| Crystal | Symmetry | Functional | Remark | Total magnetic moment per atom [Bohr magnetons per atom] |
|---|---|---|---|---|
| InAlF6 | P21/c | r2SCAN | - | 0.00 |
| Ag₂SnSe₃ | Cc, monoclinic | r2SCAN+rVV10 | - | 0.00 |
| ordered WBr₁.₅Cl₁.₅ | P6̄2m, hexagonal | HSE06+D3 | - | 0.00 |
| rubidium lead bromide | Pna2₁, orthorhombic | r2SCAN+rVV10 | - | 0.00 |
| manganese selenide | P4̄3m, cubic | r2SCAN+rVV10 | - | 1.25 |
| Rb2TiVF6 | C2/m | HSE06 | - | 0.10 |
| Sr₂HoOsO₆ | I4/m, tetragonal | r2SCAN | 4f moments left out | 0.00 |
| omeiite (OsAs₂) | - | PBE | - | 0.00 |
| K2Cu3FeS4 | P42/nnm | r2SCAN | - | 0.00 |
| ThPdAl | P6̄2m, hexagonal | r2SCAN | - | 0.00 |
| Ba2SrSi3O9 | C2/c | r2SCAN | - | 0.00 |
| Lu₂Sc₂Hf₃O₁₂ | P1̄, triclinic | PBE | - | 0.00 |
| Cs₄FeCr₃O₈ | P4̄, tetragonal | r2SCAN+U | - | 0.25 |
| alpha-tin selenide | Pnma, orthorhombic | r2SCAN | - | 0.00 |
| NaFe₃O₅ | C2/m, monoclinic | r2SCAN | - | 0.00 |
| ordered TlIn₀.₅Al₀.₅Se₂ | I4̄2m, tetragonal | r2SCAN+rVV10 | - | 0.00 |